First-principles data

- interstitially O-doped Σ3 (111)[11̄0] symmetric tilt GB in bcc Mo, 1 O/(0.17 nm² GB), tension ⊥ GB, T = 0 K, fixed lateral cell, 30-site bicrystal, min. width 4.5 Å, GB–GB distance 14 Å, ε vs. clean bicrystal length, tension > 0: r2SCAN σ_n at ε = 12% 13.5 GPa